Simulation summary

At the transition-state theory on rev-vdW-DF2//r2SCAN+rVV10 level, the reaction OH* + CF3COOH → O2CCF3* + H2O on a-SiO2 slab with 4.1 surface OH per nm² (cell footprint 1.45 nm², gas pressure set to 10 Pa) (remark: not checked against measurements; one patch of a glass that a learned potential made; the slab has a lower form) shows an Arrhenius activation energy for product desorption into the gas phase at 250 °C of 0.51 eV and a log10 of the desorption rate constant of the gaseous product in s⁻¹ at 250 °C of 10.8.